Simulation summary

When AuSn5P4 (I4/mmm) is calculated with r²SCAN, the DOS within ~0.2 eV of EF is 0.380 states/eV per atom, the VRH shear modulus G is 37.99 GPa, the modulus of elasticity (Hill average) is 98.20 GPa, the C11 is 131.8 GPa, the C12 is 68.91 GPa and the C13 is 35.52 GPa. When the (010) surface of Cu2NiO3 (Pmmn) (14.0 Å film) is calculated with PBEsol (remark: not the ground state), the total magnetic moment per atom is 0.26 Bohr magnetons per atom. We ran PBEsol+DMFT on Mn_Ti in ilmenite-type nickel(II) titanate (with 25% manganese) (remark: not the ground state) and found that its largest paramagnetic-state d-shell local moment at long times is 2.948 Bohr magnetons and its largest equal-time local magnetic moment of any d shell is 3.135 Bohr magnetons. We ran AM05 on Zr2Ti3Ni2 (C2/m) and found that its DOS within ~0.4 eV of EF is 1.196 states/eV per atom. When Te_S (6-fold site) in Nb3S4 (P6_3/m) (1 of 16 replaced) is calculated with PBEsol, the substitution energy is 2.60 eV. When Cd_In in Tl3In2I5 (C2/m) (1 of 6 replaced) is calculated with r²SCAN, the unit-cell edge length a is 16.41 angstrom, the cell parameter along the b axis is 4.946 angstrom, the unit cell dimension c is 12.11 angstrom, the average bond length at the dopant site (6 nearest neighbors) is 3.346 angstrom and the relative change in volume per atom is -1.310 %. When V_Te (q = 0) in NiTeS2 (R-3m) (28-atom supercell, elemental reference states) is calculated with r²SCAN, the formation enthalpy is -0.72 eV. We ran vdW-DF3-opt2 on Ag_Ge (site 2 of 2) in ScGe2BiSe5 (P3m1) (1 of 8 replaced) (remark: doubtful: it includes the strain energy of another functional's geometry) and found that its substitution energy is 0.19 eV. When the (100) surface of ZrNbGa (P4/nmm) (9.6 Å film) is calculated with r²SCAN+D3(BJ)-ATM, the vacuum work function is 3.73 eV. We ran PBEsol on V_Na (q = 0) (site 2 of 2) in Na2InBiI6 (R3) (40-atom supercell, elemental reference states) and found that its formation enthalpy is 2.48 eV. When Li2TeF6 (P-31m) is calculated with PBEsol, the compression modulus is 55 GPa. We ran HSE06 on Ni_Ag in alpha′-Ag3In (with 4.17% nickel) (remark: doubtful) and found that its DOS within ~0.4 eV of EF is 0.286 states/eV per atom. When the (010) surface of CsBr3 (Pnma) (13.1 Å film) is calculated with PBEsol, the electron affinity (EA) is 3.84 eV. When the (100) surface of H2MnOCl2 (Pnma) (4.4 Å film) is calculated with HSE12, the electron affinity (EA) is 2.10 eV. When P_In (q = 0) (next to 3 As and 1 P) in In4Ga2PAs5 (C2) (36-atom supercell, elemental reference states) is calculated with PBEsol, the formation enthalpy is 1.94 eV. We ran WC on Zn3In2Se6 (R3) and found that its atomic volume is 25.4 Å3/atom.